Within transition-state theory on rev-vdW-DF2//r²SCAN+rVV10, the reaction Hf(OiPr)4 → C12H27HfO4* + H* (by C-H scission; Hf(OiPr)4 = tetraisopropoxohafnium) at a full inhibitor layer of (dimethylamino)trimethylsilane (bound by SiMe3(NMe2) → SiC5H14N* + ½ H2; 2.0 per nm²) on clean W(110) surface (1.48 nm² cell, gas at 10 Pa) (remark: not checked against measurements; an unconfirmed saddle; the inhibitors move aside, over an unknown barrier; with estimated vibrations) is found to have a Arrhenius activation energy of the reaction from the adsorbed state (250 °C) of 1.14 eV, a log10 of the rate constant of the reaction from the adsorbed state in s⁻¹ (250 °C) of -1.4, a log10 of the reverse rate constant in s⁻¹ (250 °C) of 6.8 and a log10 of the reaction probability per collision (250 °C) of -15.4.
The reaction O-H* + TiBr4 → O-TiBr3* + HBr at a full inhibitor layer of (dimethylamino)trimethylsilane (bound by SiMe3(NMe2) + H* → SiC3H9* + C2H7N; 0.7 per nm²) on methylated amorphous SiO2 (a model of SiOCH), with 2.8 Si-CH3 and 1.4 OH per nm² (1.45 nm² cell, gas at 10 Pa) was studied in transition-state theory on ωB97M-V//r²SCAN+rVV10 (remark: not checked against measurements; one patch of a glass that a learned potential made; the slab may have a lower form; with estimated vibrations), where its Arrhenius activation energy of the reaction from the adsorbed state (400 °C) equals 0.97 eV, its log10 of the rate constant of the reaction from the adsorbed state in s⁻¹ (400 °C) equals 5.8, its log10 of the reverse rate constant in s⁻¹ (400 °C) equals 6.7, its Arrhenius activation energy of desorption of the gaseous product (400 °C) equals 0.32 eV, its log10 of the rate constant of desorption of the gaseous product in s⁻¹ (400 °C) equals 11.3 and its log10 of the reaction probability per collision (400 °C) equals -7.8.